DFT results

monoclinic zirconia in P21/c, Zr-site Mo, charge -1, spin 3/2, about C1 symmetry, nucleus: Zr with 7 O at 2.06 to 2.27 Å, 3.18 Å from the atom with the most spin by PBEsol on HSE06 geometries (remark: hardly checked against measurements for such a metal; the isotropic part is numerically unsure by about 3 MHz; the isotropic part lacks core polarization) => isotropic ⁹¹Zr hyperfine coupling a -5.13 MHz